First-principles data

Within scalar-relativistic LDA, a two-atom system of uncharged Li and C in free space (lowest-energy state found, with respect to the isolated atoms) (remark: not checked against measurements) is found to have an interaction energy at a separation of 0.25 Å of 339.7 eV, an interaction energy at a separation of 0.3 Å of 228.8 eV, an interaction energy at a separation of 0.35 Å of 158.1 eV, an interaction energy at a separation of 0.4 Å of 111.7 eV, an interaction energy at a separation of 0.45 Å of 80.61 eV and an interaction energy at a separation of 0.5 Å of 59.49 eV.